Computed values

| Formula | Symmetry | System | Theory | Remark | Result |
|---|---|---|---|---|---|
| bare C54-TiSi2(001) | - | surface Si atom (bonded to 4 Ti and Si, and to Zr of the adsorbate; 0.1 Å below the adsorbate-free surface's top heavy atom) beside intact adsorbed ZrCp(NMe2)3, coverage 0.64 per nm² | r2SCAN on r2SCAN+rVV10 geometries | the thin slab distorts; the surface is metastable, as it has a lower form; at best metastable, as a reacted form is lower | Bader charge of Si (ground state) -0.82 e; Bader charge of Si (with the core hole, counting its charge) -1.26 e |
| 4H-SiC | P63mc | Be on Si's site next to interstitial F, 4H polytype, charge -1, on the Si site with 4 C at 1.89 to 1.90 Å | r2SCAN | - | Bader charge of Si (mean over 2 atoms 3.1 Å from the defect's centre) 2.75 e; Bader charge of Si (one atom 3.2 Å from the defect's centre) 2.76 e; Bader charge of Si (one atom 3.3 Å from the defect's centre) 2.75 e; Bader charge of C (one atom 3.3 Å from the defect's centre) -2.71 e; Bader charge of Si (one atom 3.4 Å from the defect's centre) 2.74 e |
| clean Si(111)(2×2), adatom–rest-atom model | - | surface Si atom (bonded to 3 Si, and to C of the adsorbate; 1.2 Å below the adsorbate-free surface's top heavy atom) beside reacted acetic acid (inserted into a surface Si-Si bond), surface concentration Γ = 0.65 nm⁻² | r2SCAN on r2SCAN+rVV10 geometries | the real surface's full reconstruction is left out; other products may be lower | Bader charge of Si (ground state) 0.59 e; Bader charge of Si (with the core hole, counting its charge) -0.79 e |
| bare Si0.5Ge0.5(100), with buckled dimers (p(2×2)) | - | surface Si atom (bonded to Si and 2 Ge, and to F of the adsorbate; 0.5 Å below the adsorbate-free surface's top heavy atom; one of 2 alike) beside reacted WF6 (split into F5W (on Ge and Si) and F (on Si)), coverage 0.82 per nm² | r2SCAN on r2SCAN+rVV10 geometries | one random arrangement of the alloy; other products may be lower | Bader charge of Si (ground state) 0.96 e; range of the initial-state Si 2p3/2 shifts over the like atoms (highest less lowest) 0.20 eV |
| bare monoclinic-phase ZrO$_2$ ($\bar{1}$11) substrate | - | Si atom (bonded to 4 F, and to O of the surface) of intact adsorbed SiF4, surface concentration Γ = 0.75 nm⁻² | r2SCAN on r2SCAN+rVV10 geometries | at best metastable, as a reacted form is lower | Bader charge of Si (ground state) 3.27 e; Bader charge of Si (with the core hole, counting its charge) 3.53 e; adsorbate's gain of Bader electrons with the core hole (which overstates the charge transfer) 0.31 |
| w-aluminium nitride | - | silicon replacing aluminum next to gallium replacing aluminum (SiAl–GaAl), charge -1, atom: Si with 4 N at 1.68 to 1.80 Å, part of the defect | r2SCAN | - | Bader charge of Si (ground state) 3.05 e |
| bare β-Si3N4(0001) | - | Si atom (in F3Si; bonded to 3 F, and to N of the surface) of reacted SiF4 (split into F3Si (on N and Si) and F (on Si)), coverage 0.67 per nm² | r2SCAN on r2SCAN+rVV10 geometries | the surface is metastable, as it has a lower form; other products may be lower | Bader charge of Si (ground state) 3.21 e; Bader charge of Si (with the core hole, counting its charge) 3.40 e; adsorbate's gain of Bader electrons with the core hole (which overstates the charge transfer) 0.47 |